wurtzite GaN (space group P63mc), Ca on Ga's site next to Mn on Ga's site, charge 0, spin 3/2, about Cs symmetry, nucleus: Ca with 4 N at 2.21 to 2.29 Å, part of the defect, 3.17 Å from the atom with the most spin; PBEsol on HSE06 geometries (remark: the isotropic part lacks core polarization); ⁴³Ca Fermi contact coupling: -0.74 MHz; anisotropic ⁴³Ca hyperfine constant b (A∥ = a + 2b): 0.06 MHz
wurtzite AlN, Ca_Al-V_N pair, charge +1, spin 1/2, about Cs symmetry, nucleus: Ca with 4 N at 2.19 to 2.87 Å, part of the defect, 3.11 Å from the atom with the most spin; DD-PBE0 on HSE06 geometries (remark: the isotropic part lacks core polarization); ⁴³Ca Fermi contact coupling: -53.4 MHz; anisotropic ⁴³Ca hyperfine constant b (A∥ = a + 2b): -6.86 MHz